[DD-PBE0 on r²SCAN geometries] Co interstitial in a-Si3N4, charge +1, mean over cells (remark: not checked against measurements; a learned potential made the glass; the guest binds to a flaw of the glass in some cells; a lower path may be missing): migration energy barrier to a distance of 10 Å, referenced to the lowest site = 2.61 eV
[HSE06 on r²SCAN geometries] La interstitial in a-Ta2O5, charge +3, mean over cells (remark: not checked against measurements; a learned potential made the glass; a lower path may be missing): migration energy barrier to a distance of 10 Å, referenced to the lowest site = 3.42 eV
[HSE06 on r²SCAN geometries] one extra Al atom in carbon-doped silicon oxide (SiCOH) with a 1:3 methyl-to-Si ratio, charge 0, mean over cells (remark: not checked against measurements; the glass is a bond-switching model; a lower path may be missing): migration energy barrier to a distance of 10 Å, referenced to the lowest site = 2.34 eV
[DD-PBE0 on r²SCAN geometries] Mo interstitial in a-Ga2O3, charge +4, mean over cells (remark: not checked against measurements; a learned potential made the glass; a saddle is unconfirmed; a lower path may be missing): migration energy barrier to a distance of 10 Å, referenced to the lowest site = 5.26 eV
[HSE06 on r²SCAN geometries] an extra Cu atom in amorphous HfSiO4, charge +1, mean over cells (remark: not checked against measurements; a learned potential made the glass): migration energy barrier to a distance of 10 Å, referenced to the lowest site = 1.02 eV
[DD-PBE0 on r²SCAN geometries] H-free amorphous silicon oxycarbide (9% C) with one extra Ca atom, charge +2, mean over cells (remark: not checked against measurements; the glass is a bond-switching model): migration energy barrier to a distance of 10 Å, referenced to the lowest site = 1.54 eV
[DD-PBE0 on r²SCAN geometries] an extra Zn atom in amorphous LaAlO3, charge +2, mean over cells (remark: not checked against measurements; a learned potential made the glass; a lower path may be missing): migration energy barrier to a distance of 10 Å, referenced to the lowest site = 2.47 eV
[DD-PBE0 on r²SCAN geometries] single In interstitial in low-density amorphous SiO2, charge +1, mean over cells (remark: not checked against measurements; the glass is a bond-switching model): migration energy barrier to a distance of 10 Å, referenced to the lowest site = 0.32 eV
[PBEsol on r²SCAN geometries] interstitial Sr in organosilicate glass (SiCOH) with CH2 making up a quarter of the inter-silicon bridges, charge +2, mean over cells (remark: not checked against measurements; the glass is a bond-switching model): migration energy barrier to a distance of 10 Å, referenced to the lowest site = 1.47 eV
[r²SCAN+rVV10 on r²SCAN geometries] K interstitial in a-CaMgSi2O6, charge 0, mean over cells (remark: not checked against measurements; a learned potential made the glass; charge or spin leaves the guest in some cells): migration energy barrier to a distance of 10 Å, referenced to the lowest site = 2.39 eV
[DD-PBE0 on r²SCAN geometries] an extra Rh atom in amorphous Al2O3, charge +1, mean over cells (remark: not checked against measurements; a learned potential made the glass; an electronic state is unsure; a lower path may be missing): migration energy barrier to a distance of 10 Å, referenced to the lowest site = 2.77 eV
[HSE06 on r²SCAN geometries] Ir interstitial in a-SiO2, charge 0, mean over cells (remark: not checked against measurements; a learned potential made the glass): migration energy barrier to a distance of 10 Å, referenced to the lowest site = 2.13 eV